Calculated properties

compound, space group, system, theory, density of states N(E) averaged over approximately E_F ± 0.2 eV [states/eV per atom], ΔE vs. the undeformed cell [meV/atom]
CuBiSe₂ (copper bismuth selenide), No. 59, "under biaxial strain of +2.4% in the (010) plane, other dimensions fixed", PBE+D3(BJ), 0.269, 10.78